DFT results

* atomic P on Rh(100): rev-vdW-DF2 shortest bond from adsorbate P to surface Rh 2.29 Å